Calculated properties

We ran r²SCAN+rVV10 on the (0 0 1) surface of tetraarsenic trisulfide (As4S3) in #62 and found that its surface energy is 0.2 J/m².
When the Ca2Pd3Cu(10-11) surface in #166 is calculated with r²SCAN, the surface energy is 1.2 J/m².
We ran r²SCAN on the TiFeSi(1 4 0) surface in #189 and found that its surface energy is 2.4 J/m².
When ZrMn4P2 in #136 is calculated with PBEsol+DMFT at 600 K with a fixed double counting, paramagnetic, the band gap of the paramagnetic state from DMFT is 0.0 eV, the m*/m_DFT from DMFT is 2.15, the DMFT electronic specific heat coefficient per formula unit is 40.2 mJ/(mol K²), the max. local √⟨m_z²⟩ (DMFT) is 2.25 μB and the DMFT long-time local moment along one axis in the paramagnetic state, maximum over sites is 0.95 μB.
When Ca3Pd4P4 in #47 is calculated with r²SCAN, the formation enthalpy is -1.1 eV per atom.
We ran r²SCAN on EuCu2O4 in I41/a and found that its magnetic moment per atom is 1.0 μ_B/atom.
When BiInS2 in R-3m is calculated with HSE06, the computed band-gap energy is 0.2 eV.
When LaAsP4 in P21/m is calculated with r²SCAN+D4, the average volume per atom is 23 Å^3/atom.
We ran PBEsol against the same mixture relaxed again on PtSbS in #198 (compare: mixture) and found that its PBEsol decomposition energy ΔE_decomp (compound minus competing-phase mixture) is 15 meV per atom.
We ran r²SCAN on Mg2ZnSeS2 in #36 and found that its magnetic moment per atom is 0.0 μ_B/atom.
When Cu2CoGeSe4 in I-4 is calculated with r²SCAN, the average volume per atom is 21 Å^3/atom.
When the Y2MnS4(1 3 0) surface in #36 is calculated with r²SCAN, the E_vac − E_VBM is 4.8 eV.
When filled skutterudite CeRu4As12 is calculated with r²SCAN, the formation enthalpy is -0.5 eV per atom.
We ran the RPA on the volume (on r²SCAN's orbitals) on rock-salt MgSe in Fm-3m and found that its RPA atomic volume is 20.27 Å^3/atom.
We ran PBEsol+DMFT at 600 K with a fixed double counting, paramagnetic on ScMn2Ga5 in #139 and found that its band gap of the paramagnetic state from DMFT is 0.0 eV, its max. local √⟨m_z²⟩ (DMFT) is 3.21 μB and its DMFT long-time local moment along one axis in the paramagnetic state, maximum over sites is 2.89 μB.
We ran r²SCAN on Li2BaSe2 in #139 and found that its K_0 is 40 GPa.